First-principles data

Q: What does r2SCAN give for Sr₂PAt (R3̄m)?
A: The lattice parameter a is 4.558 Å, the c is 24.04 Å, the volumetric mass density is 4.794 g/cm³, the mean nearest-neighbour (NN) spacing is 3.183 Å and the average distance from Sr to its 3 nearest neighbors is 3.035 Å.